DFT results

Cs2Hg2Te2S [C2/m] was studied in r²SCAN+SOC, where its split-off energy Δso equals 0.44 eV, its spin splitting ΔEVB equals 0.00 meV, its linear-in-k valence-band spin-splitting parameter equals 0.00 eV Å, its spin-orbit-induced spin splitting in the conduction band equals 0.00 meV and its spin-splitting parameter α of the conduction band equals 0.00 eV Å.